Simulation summary

At the HSE06 level, O on W(110) under -4.9% strain shows an E_ads(O) at 1/4 ML of -4.05 eV, an oxygen adsorption energy for the coverage step from 1/4 to 1/2 ML of -3.88 eV and an oxygen adsorption energy for the coverage step from 1/2 to 1 ML of -3.41 eV.